Calculated properties

Ga3AlB2N6 [P3m1] by SCAN (remark: doubtful: it includes the strain energy of another functional's geometry) → formation energy -0.06 eV per atom